Computed values

F⁻-induced Si–N bond scission in Si(NHSiH3)2(NH2)-NH2 (a cluster representing silicon nitride) in water, microsolvated by 3 extra waters, 1 mol/L etchant, associative route by ωB97M-V/SMD//B3LYP-D4 (remark: this method missed its lab check) => ΔG of the reactant complex vs. separated reactants (25 °C) 26.3 kJ mol⁻¹, activation free energy from the separated reactants to the first transition state (Si–F bond formation) at 25 °C 53.8 kJ mol⁻¹, free energy of intermediate 1 (adduct) at 25 °C with respect to the separated reactants 43.6 kJ mol⁻¹, G(INT2, adduct) − G(separated reactants) at 25 °C 33.2 kJ mol⁻¹, G(TS3, Si-N breaking) − ΣG(isolated reactants) at 25 °C 58.9 kJ mol⁻¹, ΔG of the product complex vs. separated reactants (25 °C) -3.4 kJ mol⁻¹
gas-phase dissociative electron attachment e⁻ + TeMe(vinyl) → Te(vinyl)⁻ + CH3 by r2SCAN-D4//ωB97X-D3(BJ) (remark: not checked against measurements) => thermochemical onset at 0 K 0.13 eV
HNMe2 adsorbed on bare NiSi(010), in the setting Pnma, whose b is the shortest axis, intact molecule, surface coverage 0.89 nm^-2 by r2SCAN+rVV10 (remark: not checked against measurements; the thin slab distorts; the surface is metastable, as it has a lower form) => Ead (negative values indicate attraction to the surface) -1.77 eV
bare Ru(0001), reaction HfCp(NMe2)3 → C11H22HfN3* + H* (by C-H scission; HfCp(NMe2)3 = (cyclopentadienyl)tris(dimethylamido)hafnium) at a full inhibitor layer of benzaldehyde (bound by benzaldehyde → C7H5O* + ½ H2; 2.5 per nm²), 1.57 nm² cell, gas at 10 Pa by transition-state theory on rev-vdW-DF2//r2SCAN+rVV10 (remark: not checked against measurements; a product has no bond to the surface, and might desorb; assumes that the H is carried off; with estimated vibrations) => log10(r_net / s⁻¹) per site at 150 °C, competing reactions neglected -10.3, log10(r_net / s⁻¹) per site at 250 °C, competing reactions neglected -9.6, log10(r_net / s⁻¹) per site at 350 °C, competing reactions neglected -9.2
decomposition of chemisorbed or physisorbed TiNI2 to surface-bound TiNI and I on N/Ti-terminated TiN(100) by rev-vdW-DF2 (remark: the saddle has no imaginary mode on a rigid slab) => Ti-I bond length in the transition state (breaking bond) 4.55 Å, Q_ads^TS (Bader, net) -0.85 e, ΔE_ZPE‡ for the forward reaction -0.01 eV
CuAl in C2/m, randomly distributed substitutional Al on Cu sites, 24% of Cu sites, equivalent to 12.0 per 100 total lattice sites, no thermal vibrations, isotropic average by LDA + Kubo-Greenwood on PBEsol geometries (remark: not checked against measurements) => ρ_res 41.0 μΩ cm, ratio of residual resistivity ρ0 to defect content 3.4 μΩ cm per % of sites
gas-phase reaction InCl3(NCMe) → InCl3 + MeCN, NCMe: acetonitrile by ωB97M-V//PBE0-D3(BJ) (remark: this method missed its lab check) => bond dissociation enthalpy at 298 K 87.7 kJ mol⁻¹, ΔG (298 K, 1 bar) 49 kJ mol⁻¹, ΔG (500 K, 1 bar) 21 kJ mol⁻¹, ΔG (700 K, 1 bar) -8 kJ mol⁻¹
(111) interface with fcc Rh below and fcc Al above, ordered bottom → top, strained ≤2.6%, close-packed directions in parallel by RPBE (remark: the same calculation in r2SCAN missed its lab check; an idealized interface) => W_adh, Al on Rh 4.36 J m-2
wurtzite-structure Ga0.75Sc0.25N with 33.3% of its cation sites occupied by Al, zero stress, single Ga20Al16Sc12N48 SQS, homogeneous polarization switching via the nonpolar h-BN-like phase by DFT (r2SCAN) (remark: not checked against measurements) => barrier height for polarization switching 220.4 meV per formula unit, total energy change on polarization reversal with the dopant configuration frozen 2.4 meV per formula unit
gaseous PdO(OH), name: hydroxooxopalladium by ωB97X-D3(BJ) => ZPE 0.384 eV
a 6-atom Mo cluster on Cu(111) by r2SCAN+rVV10 (remark: this method missed its lab check; reactions weren't searched for, so a lower one may exist) => ΔE (surface-bond-breaking vs lowest-energy intact configuration) -0.50 eV
loss of one O atom from adsorbed WOI to the W(110) surface, leaving WI* and O* by harmonic transition-state theory on RPBE//rev-vdW-DF2 (remark: a pose with a barely broken bond is lower; a lower minimum than the products' lies just after the saddle) => log₁₀(k_−1/s⁻¹), reverse step, per site with θ = 1 for each reacting adsorbate, T = 300 °C 3.9
amorphous Al2O3 film surface with an areal OH density of 7.2/nm², Mo(CO)6 adsorbed on a full inhibitor layer of iodoethane (bound by EtI + H* → C2H5* + HI; 4.5 per nm²), A = 1.11 nm² per cell by r2SCAN+rVV10 (remark: one patch of a glass that a learned potential made; the slab has a lower form) => shortest distance from the molecule's O to the surface's Al 3.50 Å, height of the precursor Mo atom above the topmost heavy atom of the undisturbed layer 1.1 Å, net charge of the adsorbed molecule by Bader charge analysis -0.03 e
diamond cubic Si in Fd-3m, Se_{Si}–H_{i}, spin state with total moment 0 μB for defect charge +1 and 1 μB for defect charge 0 by DD-r2SCAN (remark: depends on the cell's size) => ΔQ (+1/0) 0.72 amu^½ Å, maximum atomic displacement between charge states +1 and 0 0.05 Å
amorphous In-Ga-Zn oxide (In:Ga:Zn = 3:2:1), Ga atom (neighbours O at 1.80, 1.83 and 1.90 Å; nearest metal In at 2.95 Å; 2.37 Å from the defect) with the most spin in its sphere at an O vacancy (charge +1; the missing O was bonded to 1 In, 1 Ga and 1 Zn; nearest metals Zn at 2.1 Å, In at 2.4 Å, Ga at 2.4 Å, Ga at 2.6 Å and Zn at 3.2 Å) by DFT (r2SCAN) (remark: a learned potential made the glass; this form is never the stable one in HSE06) => s-projected atomic spin population (PAW sphere) 0.063 electrons, p spin population ρp inside the atom's PAW sphere 0.089 electrons, d spin density integrated over the atom's PAW sphere 0.014 electrons
gas-phase ion-pair formation e⁻ + Si(OMe)2(OtBu) → Si(OMe)(OtBu)⁺ + OCH3⁻ + e⁻ by r2SCAN-D4//ωB97X-D3(BJ) (remark: not checked against measurements) => thermochemical onset at 0 K 9.43 eV
gas-phase ligand exchange MoCp(CO)2(NO) + AlCl3 → MoCl(CO)2(NO) + AlCpCl2 by transition-state theory with Eckart tunneling on PW6B95-D3(BJ)//ωB97X-D3(BJ) (remark: not checked against measurements; in ωB97M-V at 300 °C it's limited by the products' separation, so only an upper bound) => log10 of the high-pressure-limit rate constant (cm³ molecule⁻¹ s⁻¹) at 100 °C -28.3, log10 of the high-pressure-limit rate constant (cm³ molecule⁻¹ s⁻¹) at 200 °C -24.0, log10 of the high-pressure-limit rate constant (cm³ molecule⁻¹ s⁻¹) at 300 °C -21.2, log10 of the high-pressure-limit rate constant (cm³ molecule⁻¹ s⁻¹) at 400 °C -19.2
gas-phase reaction [MoI4]2 → 2 MoI4 by PBE0-D3(BJ) (remark: not checked against measurements; a ground state's spin is unsure) => ΔH_298K of dissociation 59.2 kJ mol⁻¹, entropy of reaction at 298 K and 1 bar 173 J/(mol K)
amorphous phase of In-Ga-Zn-O with 2:2:1 cation stoichiometry, In atom (with a share of the trapped electrons; neighbours O at 2.30, 2.31, 2.53 and 2.61 Å; nearest metal In at 2.99 Å; 3.05 Å from the defect) at interstitial H (charge -1; as a hydroxyl; nearest metals Ga at 2.4 Å, In at 2.4 Å, Zn at 2.5 Å, Zn at 2.7 Å and In at 3.1 Å) by LAK on r2SCAN geometries (remark: such values missed their lab check, which had only other elements; a learned potential made the glass; metals trap two of the electrons, and in HSE06 such forms are almost never as stable as charge +1; includes a lasting rearrangement of the glass) => C_Q (e²qQ/h) of ¹¹⁵In 174 MHz, asymmetry ηQ of the quadrupole coupling tensor 0.60
amorphous In-Ga-Zn oxide (In:Ga:Zn = 2:1:3), 12 O atoms (those within 4 Å of the defect) at an O vacancy (charge +2; the missing O was bonded to 2 In and 2 Zn; nearest metals Zn at 2.5 Å, Zn at 2.5 Å, In at 2.5 Å, In at 3.0 Å and Zn at 3.1 Å) by DFT (r2SCAN) (remark: not checked against measurements; a learned potential made the glass; without the cell's charged background, about 0.2 eV higher per unit of positive charge) => mean O 1s binding energy shift in the initial-state approximation, relative to the same atoms without the defect 0.20 eV
4H-SiC in P6_3mc, B_{Si}–F_{i}, 4H polytype, charge state 0, point group Cs by DFT (r2SCAN) (remark: the structure may be metastable in r2SCAN) => F-C bond distance at the defect site 1.484 Å, B-F bond distance at the defect site 1.522 Å, total spin magnetic moment 0 μB
amorphous phase of In-Ga-Zn-O with 1:3:2 cation stoichiometry, 96 O atoms, non-defective cell, melt-quench realization 3 by DFT (r2SCAN) (remark: not checked against measurements; a learned potential made the glass) => mean initial-state ΔEB(O 1s) of the 5 atoms bonded to 2 In, 1 Ga and 1 Zn (vs. mean of all O) 0.09 eV, average initial-state O 1s binding energy shift of the 10 atoms bonded to 1 In and 2 Ga, relative to the average over all O atoms -0.05 eV, mean initial-state ΔEB(O 1s) of the 7 atoms bonded to 1 In, 2 Ga and 1 Zn (vs. mean of all O) 0.22 eV, mean initial-state ΔEB(O 1s) of the 11 atoms bonded to 1 In, 1 Ga and 1 Zn (vs. mean of all O) -0.21 eV, mean initial-state ΔEB(O 1s) of the 4 atoms bonded to 1 In, 1 Ga and 2 Zn (vs. mean of all O) 0.38 eV
TaPd2 in Immm, (101) single crystal, in-plane transport perpendicular to [010], fully diffuse surface scattering (p = 0) by r2SCAN + a Boltzmann size-effect model (remark: not checked against measurements; its bulk resistivity comes from a calculation that missed its lab check) => ρ_film (5 nm, 295 K) 48.9 μΩ cm, ρ_film (10 nm, 295 K) 38.7 μΩ cm, ρ_film (20 nm, 295 K) 33.4 μΩ cm
N at the Rh/β-Si3N4 coincidence phase boundary, (111) plane of Rh against (0001) plane of β-Si3N4, lowest-energy interstitial position, area per solute 1.56 nm², commensurate at 25:3 surface cells, twist angle of 30°, in-plane strains of 2% and 2% in Si3N4 by DFT (r2SCAN) (remark: not checked against measurements; an idealized interface, with no sites tried inside the Si3N4) => segregation energy from interstitial solution in bulk rhodium (negative when the solute is bound) -1.44 eV